First-principles data

r²SCAN+D4 predicts that γ′-GaSe has a CBM effective mass of 0.16 m_e. As measured, GaSe (phase not stated) has an electron mass of 1.6 m_e (along c).
r2SCAN meta-GGA gives BaCrSe₂ [No. 63] a CBM effective mass of 0.75 m_e.
r²SCAN+D4 predicts that AgHg2AlSe4 [I-42m] has a CBM effective mass of 0.08 m_e.
r²SCAN+rVV10 gives Li₁₀AuN₃ [No. 47] a CBM effective mass of 0.37 m_e.
r2SCAN meta-GGA gives KSr2Ta3O10 [Amm2] a CBM effective mass of 0.45 m_e.
r2SCAN meta-GGA gives Zr₂TiSnO₈ [No. 3] a CBM effective mass of 2.51 m_e.
r2SCAN meta-GGA predicts that Tl₃BO₃ [No. 176] has a CBM effective mass of 0.39 m_e.
r²SCAN+rVV10 gives RhSeCl [C2/m] a CBM effective mass of 0.63 m_e.
r2SCAN meta-GGA gives NaLiMnSe₂ [No. 156] a CBM effective mass of 1.91 m_e.
r2SCAN meta-GGA predicts that Cs2Te [Pnma] has a CBM effective mass of 0.36 m_e.
r²SCAN+rVV10 predicts that LiSr₂AgSb₂ [No. 187] has a CBM effective mass of 0.33 m_e.
r2SCAN meta-GGA gives Sr2HfSnO6 [P21/m] a CBM effective mass of 0.42 m_e.
r2SCAN meta-GGA gives InGaO₃ [No. 148] a CBM effective mass of 0.22 m_e.
r2SCAN meta-GGA predicts that Li₂Ge₂O₅ [No. 37] has a CBM effective mass of 0.53 m_e.
r2SCAN meta-GGA gives LaCd₂SbO₆ [No. 86] a CBM effective mass of 0.29 m_e.
r2SCAN meta-GGA predicts that NaMn₂SbS [No. 99] has a CBM effective mass of 1.08 m_e.
r2SCAN meta-GGA gives LuInGa2O6 [Cm] a CBM effective mass of 0.30 m_e.
r²SCAN+rVV10 predicts that Cs2Sn2O3 [R-3m] has a CBM effective mass of 0.43 m_e.
r2SCAN meta-GGA predicts that Mg₃Ga₂O₆ [No. 12] has a CBM effective mass of 0.34 m_e.
r2SCAN meta-GGA predicts that LaAgO₂ [No. 14] has a CBM effective mass of 0.79 m_e.
r²SCAN+rVV10 gives Na₂TeO₃ [No. 14] a CBM effective mass of 1.19 m_e.
r2SCAN meta-GGA gives BiCd₂O₂(AsO₄) [No. 36] a CBM effective mass of 1.01 m_e.
r2SCAN meta-GGA gives InSeCl [No. 59] a CBM effective mass of 0.47 m_e.
r2SCAN meta-GGA gives PbLaSbO6 [P312] a CBM effective mass of 0.53 m_e.